{"formula": "amorphous InGaZnO4 (cooled at 270 K/ps)", "case": "O atom (bonded to 2 In, 1 Ga and 1 Zn; 3.41 Å from the defect) at interstitial H (charge +1; as a hydroxyl; nearest metals In at 2.4 Å, In at 2.6 Å, Zn at 2.8 Å, Zn at 2.8 Å and Ga at 2.8 Å)", "xc": "LAK on r2SCAN geometries", "remark": "such values missed their lab check; a learned potential made the glass", "quadrupole coupling C_Q of ¹⁷O [MHz]": 2.94}
{"formula": "reaction NiCp2(g) + 4 SiH2I2(g) → NiSi2(s) + 2 CpH(g) + 2 SiI4(g) + 3 H2(g)", "xc": "ωB97M(2) with measured sublimation enthalpies and rev-vdW-DF2's formation energy of the solid", "remark": "the same calculation in ωB97M-V missed its lab check", "reaction enthalpy at 298 K [eV]": -1.20}
{"formula": "the gas-phase dissociative electron attachment e⁻ + CoHF2 → CoHF + F⁻", "xc": "ωB97M-V//ωB97X-D3(BJ)", "remark": "not checked against measurements", "thermochemical threshold energy at 0 K [eV]": 0.23}
{"formula": "the second intermediate in the aqueous cleavage of the Si-O bond of Si(OH)3-OSi(OH)3 (a cluster model of SiO2) by water (helped by acetic acid)", "case": "3 further explicit waters, etchant at 1 mol/L, associative path; at this point: adduct", "xc": "ωB97M-V/SMD//B3LYP-D4", "Si-O Wiberg bond order (bond to the leaving group)": 0.32, "intrinsic atomic orbital charge on the central Si [e]": 1.89, "intrinsic atomic orbital charge on the leaving O [e]": -0.85}
{"formula": "wurtzite AlN with Sc on 8.33% of the cation sites", "case": "(0001) film at +1% biaxial strain, one quasi-random Al44Sc4N48 cell, single domain", "xc": "r2SCAN+rVV10", "remark": "not checked against measurements", "elastic constant C11 [GPa]": 363, "elastic constant C12 [GPa]": 132, "elastic constant C13 [GPa]": 116, "elastic constant C33 [GPa]": 302, "elastic constant C44 [GPa]": 121}
{"formula": "amorphous 1:2:1 indium-gallium-zinc oxide", "case": "Zn atom (bonded to 5 O; to 4 O without the defect; 3.95 Å from the defect) at an O vacancy holding two H (charge 0; as two H on metals; the missing O was bonded to 1 In, 2 Ga and 1 Zn; nearest metals Zn at 1.9 Å, Ga at 2.0 Å, In at 2.2 Å, Ga at 3.0 Å and Ga at 3.2 Å)", "xc": "DFT (r2SCAN)", "remark": "such values missed their lab check; a learned potential made the glass; includes a lasting rearrangement of the glass", "quadrupole coupling C_Q of ⁶⁷Zn [MHz]": -19.7, "field-gradient asymmetry η": 0.73}
{"formula": "a shorted capacitor of tetragonal (P4mm) PbTiO3 (001) between V(001) electrodes", "case": "17 cation planes thick, ending in TiO2, bcc V strained to fit the film, abrupt single-domain model, planes counted from the interface that the polarization points away from", "xc": "r2SCAN+rVV10", "remark": "not checked against measurements; the electrode is strained by up to 7.9%", "mean cation Bader charge in cation plane 7 [e]": 2.28, "mean cation Bader charge in cation plane 8 [e]": 1.43, "mean cation Bader charge in cation plane 9 [e]": 2.28, "mean cation Bader charge in cation plane 10 [e]": 1.43, "mean cation Bader charge in cation plane 11 [e]": 2.28, "mean cation Bader charge in cation plane 12 [e]": 1.43}
{"formula": "4H-carborundum", "sg": "#186", "case": "F-F pair (F_i–F_C), 4H polytype, charge +2, on the C site with 4 Si at 1.89 Å, atom: F with 2 Si at 1.76 to 1.77 Å and 1 F at 2.03 Å, part of the defect", "xc": "DFT (r2SCAN)", "Bader charge of F (ground state) [e]": -0.94}
{"formula": "NiAl(110) with 1.1 Cl per nm² on its terrace", "case": "etch step *AlCl2 + *Cl → AlCl3(g) (the Al is an adatom, and takes Cl from the terrace), 0.92 nm² cell", "xc": "rev-vdW-DF2//r2SCAN+rVV10", "remark": "not checked against measurements; a higher saddle may lie on the way", "activation barrier [eV]": 0.17, "reverse barrier (from the adsorbed products) [eV]": 0.14, "overall barrier (largest rise from any state to a later one, desorption included) [eV]": 1.44}
{"formula": "CH3C(C)C(CH2)CH3/Ru(0001)", "xc": "rev-vdW-DF2", "shortest bond from adsorbate C to surface Ru [Å]": 2.00, "shortest bond from adsorbate H to surface Ru [Å]": 1.99, "longest C-C bond length within the adsorbate [Å]": 1.52, "C-H bond length within the adsorbate [Å]": 1.14}
{"formula": "Σ17 STGB with boundary plane (410) and tilt axis [001] in cubic-diamond Ge", "xc": "DFT (r2SCAN)", "shortest Ge-Ge distance [Å]": 2.39}
{"formula": "α-cristobalite SiO2(101) surface with a single-silanol density of 4.9 nm⁻²", "case": "reaction O-MoCl4* + MeOH → O-MoCl3(OMe)* + HCl (co-reactant's ligand exchange; following O-H* + MoCl5 → O-MoCl4* + HCl; the grafted Mo is bonded to one O of the surface), 1.63 nm² surface cell", "xc": "RPBE//r2SCAN+rVV10", "remark": "not checked against measurements", "adsorption energy before reaction (negative if bound) [eV]": -0.19, "reaction energy (from the separated reactants to the separated products) [eV]": 0.28, "reaction energy (from the separated reactants to the separated products, at the best site found) [eV]": 0.09, "reaction energy (from the separated reactants to the adsorbed products, before desorption) [eV]": 0.31, "desorption energy of the gaseous product [eV]": -0.03}